r²SCAN predicts that beta-brass (CuZn) (space group Pm-3m) has a dimensionless electron–phonon coupling (EPC) strength λ of 0.30, a percentage of the electron-phonon coupling constant λ from the three lowest branches of 72 %, a critical temperature for superconductivity of 0.00 K, a superconducting Tc from anisotropic theory of 0.00 K, a Sommerfeld constant γ including the electron-phonon factor (1 + λ) of 1.4 mJ/(K² mol of formula units) and a N(EF) for both spins of 0.23 per eV per atom.
r²SCAN predicts that the La-Ni compound La7Ni3 (space group P63mc) has a dimensionless electron–phonon coupling (EPC) strength λ of 1.17, a percentage of the electron-phonon coupling constant λ from the three lowest branches of 18 %, a critical temperature for superconductivity of 5.6 K, a superconducting Tc from anisotropic theory of 5.6 K, a McMillan superconducting critical temperature of 5.5 K and an Allen-Dynes superconducting critical temperature of 5.9 K. Experimentally, it has a superconducting temperature of 2.4 K (single crystal, resistivity and specific heat).
PBEsol + SOC predicts that mitrofanovite Pt3Te4 (space group R-3m) has a dimensionless electron–phonon coupling (EPC) strength λ of 0.29, a percentage of the electron-phonon coupling constant λ from the three lowest branches of 33 %, a critical temperature for superconductivity of 0.00 K, a superconducting Tc from anisotropic theory of 0.00 K, a Sommerfeld constant γ including the electron-phonon factor (1 + λ) of 6.9 mJ/(K² mol of formula units) and a N(EF) for both spins of 0.32 per eV per atom.
PBEsol + SOC gives Ta8Rh (space group I4/mmm) a dimensionless electron–phonon coupling (EPC) strength λ of 0.46, a percentage of the electron-phonon coupling constant λ from the three lowest branches of 20 %, a critical temperature for superconductivity of 0.71 K, a superconducting Tc from anisotropic theory of 0.75 K, a McMillan superconducting critical temperature of 0.81 K and an Allen-Dynes superconducting critical temperature of 0.83 K.